Compound  System  Functional  Remark  ¹⁷O quadrupolar coupling constant C_Q [MHz]  Quadrupolar asymmetry
low-density amorphous InGaZnO$_4$ (5.53 g/cm³)  O atom (bonded to 2 In and 2 Ga; to 3 In and 1 Ga without the defect; 3.01 Å from the defect) at an O vacancy holding one H (charge -1; as H on metal; the missing O was bonded to 2 In, 1 Ga and 1 Zn; nearest metals Zn at 1.6 Å, In at 2.0 Å, In at 2.7 Å, Ga at 3.3 Å and Zn at 3.4 Å)  r2SCAN meta-GGA  such values missed their lab check; a learned potential made the glass; metals trap two of the electrons, and in HSE06 such forms are almost never as stable as charge +1; includes a lasting rearrangement of the glass  -3.87  0.88